Compound & Symmetry & System & Method & Remark & Result \\
\hline
GaAs (gallium arsenide) & - & (V$_\text{Ga}$–Sn$_\text{Ga}$) defect complex, N↑ − N↓ equivalent to 2 μB at q = 0 and 1 μB at q = -1 & DD-r2SCAN & such values missed their lab check & PL FWHM (0 K, hole capture, initial charge -1) 0.08 eV \\
zinc-blende ZnS & F-43m & Sc on Zn's site, net spin 0 μB at charge +1 and 1 μB at charge 0 & HISS & such values missed their lab check & FWHM at 0 K of the luminescence from electron capture by a centre of charge +1 0.27 eV; PL FWHM (0 K, hole capture, initial charge 0) 0.28 eV \\
cubic BAs & F-43m, #216 & Ge$_\text{B}$ defect, N↑ − N↓ equivalent to 0 μB at q = +1 and 1 μB at q = 0 & r2SCAN meta-GGA & one charge would lose its carrier to a band; such values missed their lab check & PL FWHM (0 K, hole capture, initial charge 0) 0.06 eV \\
GaN (gallium nitride) & - & (Zn$_\text{Ga}$–Li$_\text{Ga}$) defect complex, N↑ − N↓ equivalent to 2 μB at q = -1 and 1 μB at q = -2 & HISS & the pair isn't bound at some charges; such values missed their lab check & FWHM at 0 K of the luminescence from electron capture by a centre of charge -1 0.49 eV; PL FWHM (0 K, hole capture, initial charge -2) 0.43 eV \\
HfZrO$_{4}$ (hafnium zirconium oxide) & Pc, #7 & (V$_\text{O}$–V$_\text{O}$) defect complex, first O site with 2 Hf and 1 Zr neighbours (average 2.11 Å), second O site with 2 Hf and 2 Zr neighbours (average 2.19 Å), total moment 0 μB in the -2 charge state and 1 μB in the -3 state & HISS & one charge is never the lowest (negative U); the host also self-traps holes; such values missed their lab check & PL FWHM (0 K, hole capture, initial charge -3) 0.49 eV \\
MgO (magnesium oxide) & - & Zn$_\text{Mg}$ defect, N↑ − N↓ equivalent to 1 μB at q = +1 and 0 μB at q = 0 & DD-r2SCAN & such values missed their lab check & FWHM at 0 K of the luminescence from electron capture by a centre of charge +1 0.66 eV \\
cuprite Cu$_{2}$O & - & Mg$_\text{Cu}$ defect, spin state with total moment 1 μB for defect charge 0 and 0 μB for defect charge -1, metastable form of the defect at charge 0 & HSE06 hybrid DFT & such values missed their lab check & PL FWHM (0 K, hole capture, initial charge -1) 0.15 eV \\
hexagonal La2O3 & P-3m1 & Sn on La's site, net spin 1 μB at charge -2 and 0 μB at charge -3 & HSE06 hybrid DFT & one charge is never the lowest (negative U); the same atoms are lower as another defect; the host also self-traps holes; such values missed their lab check & PL FWHM (0 K, hole capture, initial charge -3) 0.40 eV \\